r2SCAN run on La2Hf2Ta2N5 (R-3m) finished: density = 11.34 g/cm³, energy above competing phases = 248 meV/atom, cohesive energy = 6.82 eV/atom, states at Fermi level = 0.53 per eV per atom
r2SCAN+U run on CoFeCl4 (Imma, orthorhombic) finished: density = 3.22 g/cm³, energy above competing phases = 8 meV/atom
r2SCAN run on RbCuF4 (I4/mcm) finished: density = 4.33 g/cm³, energy above competing phases = -19 meV/atom, cohesive energy = 3.56 eV/atom
r2SCAN run on CsAgBr2 (Cmcm, orthorhombic) finished: density = 4.84 g/cm³, energy above competing phases = -1 meV/atom, cohesive energy = 2.82 eV/atom